| compound | case | method | remark | result |
|---|---|---|---|---|
| Ta at the Σ11 (113)[1-10] symmetric tilt grain boundary in fcc Cu | one solute atom per 0.85 nm² | r²SCAN | only its sign was checked against measurements | ΔW_sep per solute atom (Rice-Wang), as-cleaved solute site, negative for embrittlement 1.23 eV; solute-induced change in work of separation, without solute migration to a more stable surface site 0.23 J m-2 |
| O impurity in the bcc-Mo Σ3(110) twist GB | one solute atom per 0.84 nm² | RPBE | only its sign in r2SCAN was checked against measurements | change in Griffith work of interfacial separation per solute atom (Rice-Wang, negative if embrittling), solute at the energetically preferred site on either fracture surface -2.76 eV |